{"formula": "bixbyite In2O3", "case": "Se substituting for O, spin magnetic moments of 0 and 1 μB in charge states +6 and +5, respectively", "xc": "DD-r²SCAN + one-dimensional multiphonon theory with HSE06 coupling", "remark": "it has rearranged away from the named sites; one charge is never the lowest (negative U); an unsure charge correction; one vibration describes it poorly; from an extrapolated curve; near or past the s-wave limit, so it only shows fast capture; such values missed their lab check badly, and real capture can be far faster", "direct multiphonon electron capture cross-section at 300 K, charge state +6 [cm²]": 6.6e-13}
{"formula": "monoclinic Ga2O3", "case": "Ca–vacancy complex (Ca_{Ga}–Va_{O}), O site with 3 Ga neighbours at a mean 1.91 Å and Ga site with 6 O neighbours at a mean 2.00 Å, magnetic moment 1 μ_B at q = 0 and 0 μ_B at q = -1, metastable configuration at q = -1", "xc": "DD-r²SCAN + one-dimensional multiphonon theory with HSE06 coupling", "remark": "one charge is never the lowest (negative U); near or past the s-wave limit, so it only shows fast capture; such values missed their lab check badly, and real capture can be far faster", "direct multiphonon electron capture cross-section at 300 K, charge state 0 [cm²]": 2.2e-13}
{"formula": "GaN", "case": "Mn–S complex (Mn_{Ga}–S_{N}), spin magnetic moments of 3 and 4 μB in charge states +2 and +1, respectively", "xc": "r²SCAN + one-dimensional multiphonon theory with HSE06 coupling", "remark": "the pair isn't bound at some charges; from an extrapolated curve; other routes probably dominate; such values missed their lab check badly, and real capture can be far faster", "direct multiphonon electron capture cross-section at 300 K, charge state +2 [cm²]": 1.3e-24}
{"formula": "β-Si3N4", "case": "Al–H complex (Al_{Si}–H_{i}), total magnetization (μB): 0 for q = 0, 1 for q = -1, metastable minimum for q = 0", "xc": "DD-r²SCAN + one-dimensional multiphonon theory with HSE06 coupling", "remark": "a lower electronic state was found; one charge is never the lowest (negative U); one vibration describes it poorly; from an extrapolated curve; such values missed their lab check badly, and real capture can be far faster", "direct multiphonon electron capture cross-section at 300 K, charge state 0 [cm²]": 1.4e-15}
{"formula": "C-type Y2O3", "case": "Fe substituting for Y, at the Y site with 6 O neighbors (average distance 2.28 Å), spin moment 4 μB in the +1 charge state and 5 μB in the 0 charge state", "xc": "HISS + one-dimensional multiphonon theory with HSE06 coupling", "remark": "the host also self-traps holes; such values missed their lab check badly, and real capture can be far faster", "hole capture cross-section σp at 300 K via direct multiphonon emission, defect charge q = 0 before capture [cm²]": 1.5e-15}
{"formula": "ZnO", "case": "Sn–H complex (Sn_{Zn}–H_{i}), spin magnetic moments of 1 and 0 μB in charge states +2 and +1, respectively", "xc": "HSE06 + one-dimensional multiphonon theory", "remark": "one charge is never the lowest (negative U); the pair isn't bound at some charges; such values missed their lab check badly, and real capture can be far faster", "direct multiphonon electron capture cross-section at 300 K, charge state +2 [cm²]": 2.1e-14, "direct multiphonon electron capture cross-section at 150 K, charge state +2 [cm²]": 1.1e-14, "direct multiphonon electron capture cross-section at 450 K, charge state +2 [cm²]": 4.3e-14, "electron capture coefficient Cn at 300 K by direct multiphonon capture, initial charge state +2 [cm³/s]": 5e-07, "Eσ for electron capture near 300 K, initial charge state q = +2 [eV]": 0.04, "hole capture cross-section σp at 300 K via direct multiphonon emission, defect charge q = +1 before capture [cm²]": 4.9e-18}
{"formula": "AlN", "case": "C–vacancy complex (C_{N}–Va_{Al}), total magnetization (μB): 0 for q = 0, 1 for q = -1, metastable minimum for q = -1", "xc": "HISS + one-dimensional multiphonon theory with HSE06 coupling", "remark": "it has rearranged away from the named sites; one charge is never the lowest (negative U); the same atoms are lower as another defect; depends on where the coupling is taken; such values missed their lab check badly, and real capture can be far faster", "direct multiphonon electron capture cross-section at 300 K, charge state 0 [cm²]": 2e-17}
{"formula": "4H-SiC", "case": "Ge–vacancy complex (Ge_{Si}–Va_{C}), at the h site of Si and the k site of C, spin moment 0 μB in charge state +2 and 1 μB in charge state +1", "xc": "HSE06 + one-dimensional multiphonon theory", "remark": "the carrier changes its orbital on the way; from an extrapolated curve; other routes probably dominate; such values missed their lab check badly, and real capture can be far faster", "direct multiphonon electron capture cross-section at 300 K, charge state +2 [cm²]": 1.4e-19, "direct multiphonon electron capture cross-section at 150 K, charge state +2 [cm²]": 8.4e-20, "direct multiphonon electron capture cross-section at 450 K, charge state +2 [cm²]": 3.2e-19, "electron capture coefficient Cn at 300 K by direct multiphonon capture, initial charge state +2 [cm³/s]": 2.7e-12, "Eσ for electron capture near 300 K, initial charge state q = +2 [eV]": 0.04}
{"formula": "tetragonal rutile SnO2", "case": "vanadium substituting for Sn, spin magnetic moments of 0 and 1 μB in charge states +1 and 0, respectively", "xc": "r²SCAN + one-dimensional multiphonon theory with HSE06 coupling", "remark": "other routes probably dominate; such values missed their lab check badly, and real capture can be far faster", "hole capture cross-section σp at 300 K via direct multiphonon emission, defect charge q = 0 before capture [cm²]": 3.8e-18}
{"formula": "zinc-blende GaP", "sg": "F-43m", "case": "P on Ga's site, net spin 0 μB at charge +2 and 1 μB at charge +1", "xc": "r²SCAN + one-dimensional multiphonon theory with HSE06 coupling", "remark": "such values missed their lab check badly, and real capture can be far faster", "hole capture cross-section σp at 300 K via direct multiphonon emission, defect charge q = +1 before capture [cm²]": 2.4e-17}
{"formula": "InGaZnO4", "sg": "P2/m", "case": "N–Si complex (N_{O}–Si_{Ga}), ordered cations, at the O site with nearest neighbours 2 Ga + 2 Zn (d_avg = 2.03 Å), spin moment 1 μB in the +3 charge state and 0 μB in the +2 charge state", "xc": "DD-r²SCAN + one-dimensional multiphonon theory with HSE06 coupling", "remark": "the pair isn't bound at some charges; the carrier changes its orbital on the way; such values missed their lab check badly, and real capture can be far faster", "direct multiphonon electron capture cross-section at 300 K, charge state +3 [cm²]": 1e-15}
{"formula": "Si", "case": "Bi–Si complex (Bi_{Si}–Si_{i}), spin magnetic moments of 1 and 0 μB in charge states 0 and -1, respectively", "xc": "DD-r²SCAN + one-dimensional multiphonon theory with HSE06 coupling", "remark": "it has rearranged away from the named sites; other routes probably dominate; such values missed their lab check badly, and real capture can be far faster", "direct multiphonon electron capture cross-section at 300 K, charge state 0 [cm²]": 2.1e-18}
{"formula": "hexagonal BN", "case": "N-on-B antisite defect, spin magnetic moments of 0 and 1 μB in charge states 0 and -1, respectively", "xc": "HISS + one-dimensional multiphonon theory with HSE06 coupling", "remark": "a lower electronic state was found; the same atoms are lower as another defect; one vibration describes it poorly; such values missed their lab check badly, and real capture can be far faster", "direct multiphonon electron capture cross-section at 300 K, charge state 0 [cm²]": 1.6e-24}
{"formula": "zinc-blende GaAs", "sg": "F-43m", "case": "Sn on As's site, net spin 1 μB at charge 0 and 0 μB at charge -1", "xc": "r²SCAN + one-dimensional multiphonon theory with HSE06 coupling", "remark": "depends on the cell's size; from an extrapolated curve; near or past the s-wave limit, so it only shows fast capture; such values missed their lab check badly, and real capture can be far faster", "hole capture cross-section σp at 300 K via direct multiphonon emission, defect charge q = -1 before capture [cm²]": 1.8e-13}
{"formula": "monoclinic HfO2", "sg": "P21/c", "case": "Ba on Hf's site next to Ta on Hf's site, net spin 0 μB at charge -1 and 1 μB at charge -2", "xc": "DD-r²SCAN + one-dimensional multiphonon theory with HSE06 coupling", "remark": "from an extrapolated curve; such values missed their lab check badly, and real capture can be far faster", "direct multiphonon electron capture cross-section at 300 K, charge state -1 [cm²]": 3.5e-16}
{"formula": "alpha-quartz SiO2", "sg": "P3221", "case": "oxygen divacancy (Va_{O}–Va_{O}), total magnetization (μB): 1 for q = +1, 0 for q = 0, metastable minimum for q = 0", "xc": "HSE06 + one-dimensional multiphonon theory", "remark": "one charge is never the lowest (negative U); other routes probably dominate; depends on where the coupling is taken; such values missed their lab check badly, and real capture can be far faster", "direct multiphonon electron capture cross-section at 300 K, charge state +1 [cm²]": 2.6e-19, "direct multiphonon electron capture cross-section at 150 K, charge state +1 [cm²]": 2.2e-19, "direct multiphonon electron capture cross-section at 450 K, charge state +1 [cm²]": 4.4e-19, "electron capture coefficient Cn at 300 K by direct multiphonon capture, initial charge state +1 [cm³/s]": 4.3e-12, "Eσ for electron capture near 300 K, initial charge state q = +1 [eV]": 0.02}
{"formula": "antiferrodistortive SrTiO3", "case": "Rh substituting for Ti, spin magnetic moments of 1 and 0 μB in charge states 0 and -1, respectively", "xc": "HISS + one-dimensional multiphonon theory with HSE06 coupling", "remark": "depends on the cell's size; may include a distortion of the host itself; from an extrapolated curve; other routes probably dominate; such values missed their lab check badly, and real capture can be far faster", "hole capture cross-section σp at 300 K via direct multiphonon emission, defect charge q = -1 before capture [cm²]": 1.5e-16}
{"formula": "theta-Al2O3", "case": "vacant Al site, at the Al site with 4 O neighbors (average distance 1.77 Å), spin moment 1 μB in the -2 charge state and 0 μB in the -3 charge state", "xc": "r²SCAN + one-dimensional multiphonon theory with HSE06 coupling", "remark": "an unsure charge correction; from an extrapolated curve; near or past the s-wave limit, so it only shows fast capture; such values missed their lab check badly, and real capture can be far faster", "hole capture cross-section σp at 300 K via direct multiphonon emission, defect charge q = -3 before capture [cm²]": 1.3e-13}
{"formula": "diamond (C)", "case": "substitutional Cl atom, spin magnetic moments of 2 and 3 μB in charge states +1 and 0, respectively", "xc": "HSE06 + one-dimensional multiphonon theory", "remark": "the spin is unsure; the carrier changes its orbital on the way; from an extrapolated curve; other routes probably dominate; such values missed their lab check badly, and real capture can be far faster", "direct multiphonon electron capture cross-section at 300 K, charge state +1 [cm²]": 6.5e-22, "direct multiphonon electron capture cross-section at 150 K, charge state +1 [cm²]": 2.7e-22, "direct multiphonon electron capture cross-section at 450 K, charge state +1 [cm²]": 4.1e-21, "electron capture coefficient Cn at 300 K by direct multiphonon capture, initial charge state +1 [cm³/s]": 1.1e-14, "Eσ for electron capture near 300 K, initial charge state q = +1 [eV]": 0.09, "hole capture cross-section σp at 300 K via direct multiphonon emission, defect charge q = 0 before capture [cm²]": 1.2e-24}
{"formula": "zinc-blende SiGe", "sg": "F-43m", "case": "C–H complex (C_{Si}–H_{i}), ordered alloy, total magnetic moment 1 μB for q = 0 and 0 μB for q = -1, metastable configuration for q = -1", "xc": "r²SCAN + one-dimensional multiphonon theory with HSE06 coupling", "remark": "the same atoms are lower as another defect; from an extrapolated curve; other routes probably dominate; such values missed their lab check badly, and real capture can be far faster", "hole capture cross-section σp at 300 K via direct multiphonon emission, defect charge q = -1 before capture [cm²]": 3.7e-18}
{"formula": "hexagonal La2O3", "sg": "P-3m1", "case": "Fe on La's site, net spin 5 μB at charge 0 and 4 μB at charge -1", "xc": "r²SCAN + one-dimensional multiphonon theory with HSE06 coupling", "remark": "the carrier changes its orbital on the way; one vibration describes it poorly; the host also self-traps holes; other routes probably dominate; such values missed their lab check badly, and real capture can be far faster", "hole capture cross-section σp at 300 K via direct multiphonon emission, defect charge q = -1 before capture [cm²]": 5.5e-20}
{"formula": "monoclinic ZrO2", "sg": "P21/c", "case": "Sr substituting for Zr, total magnetization (μB): 0 for q = 0, 1 for q = -1, metastable minimum for q = 0", "xc": "DD-r²SCAN + one-dimensional multiphonon theory with HSE06 coupling", "remark": "a lower electronic state was found; one charge is never the lowest (negative U); the host also self-traps holes; other routes probably dominate; such values missed their lab check badly, and real capture can be far faster", "hole capture cross-section σp at 300 K via direct multiphonon emission, defect charge q = -1 before capture [cm²]": 3.4e-17}
{"formula": "c-BAs", "case": "H at an interstitial site, spin magnetic moments of 0 and 1 μB in charge states +1 and 0, respectively", "xc": "DD-r²SCAN + one-dimensional multiphonon theory with HSE06 coupling", "remark": "from an extrapolated curve; other routes probably dominate; such values missed their lab check badly, and real capture can be far faster", "direct multiphonon electron capture cross-section at 300 K, charge state +1 [cm²]": 6.3e-23}
{"formula": "HfZrO4", "sg": "Pc", "case": "Sc–vacancy complex (Sc_{Hf}–Va_{O}), O site, 2 Hf + 1 Zr neighbours at a mean 2.11 Å, net moment 1 μB at charge +2 and 0 μB at charge +1", "xc": "DD-r²SCAN + one-dimensional multiphonon theory with HSE06 coupling", "remark": "the host also self-traps holes; from an extrapolated curve; such values missed their lab check badly, and real capture can be far faster", "hole capture cross-section σp at 300 K via direct multiphonon emission, defect charge q = +1 before capture [cm²]": 1.4e-16}